Crystal & Space group & Case & Method & γ_surf [J m-2] \\
\hline
Au2 Cu1 Sn3 & P6₃22, #182 & (11-20) slab, 3.7 Å thick layer & r2SCAN+D3(BJ) & 0.75 \\
In2 La1 Rh1 & Cmcm, #63 & (001) slab, 15.8 Å thick layer & MACE-MPA-0 (machine-learned potential) & 0.96 \\